Simulation summary

Task: estimate the r2SCAN result for TiTaZn4 in Pmmm.
Answer: magnetic moment per atom 0.00 μ_B/atom

Task: estimate the r2SCAN result for C14 Nb2Ni3Si.
Answer: magnetic moment per atom 0.51 μ_B/atom

Q: What does r2SCAN give for RbMnAtO6 in No. 149?
A: The magnetic moment per atom is 0.00 μ_B/atom.

Q: What does r2SCAN give for LaScAgIn in No. 216?
A: The magnetic moment per atom is 0.00 μ_B/atom.

Q: What does r2SCAN+U give for Cs2NaFeF6 in No. 225?
A: The magnetic moment per atom is 0.00 μ_B/atom.

Task: estimate the r2SCAN result for VNi2P2 in No. 164.
Answer: magnetic moment per atom 0.00 μ_B/atom

Task: estimate the r2SCAN+rVV10 result for PuBr4 in No. 15.
Answer: magnetic moment per atom 0.80 μ_B/atom

Q: What does r2SCAN+U give for CuPdF4 in No. 30?
A: The magnetic moment per atom is 0.00 μ_B/atom.

Task: estimate the r2SCAN+rVV10 result for Ca6RhBi2 in P-62m.
Answer: magnetic moment per atom 0.20 μ_B/atom

Task: estimate the r2SCAN+rVV10 result for BaOs2O8 in No. 12.
Answer: magnetic moment per atom 0.00 μ_B/atom

Q: What does r2SCAN give for Sc2TiCo2 in No. 15?
A: The magnetic moment per atom is 0.00 μ_B/atom.

Task: estimate the r2SCAN+rVV10 result for Cs3CePu2Te6 in No. 12.
Answer: magnetic moment per atom 0.92 μ_B/atom

Q: What does r2SCAN give for Y2Co3ZnGe4 in No. 115?
A: The magnetic moment per atom is 0.00 μ_B/atom.

Q: What does r2SCAN+U give for BaNi(PO4)2 in No. 12?
A: The magnetic moment per atom is 0.00 μ_B/atom.

Q: What does r2SCAN give for Y8RhGa2 in No. 12?
A: The magnetic moment per atom is 0.00 μ_B/atom.

Task: estimate the r2SCAN+rVV10 result for KCuPuSeS2 in No. 11.
Answer: magnetic moment per atom 0.69 μ_B/atom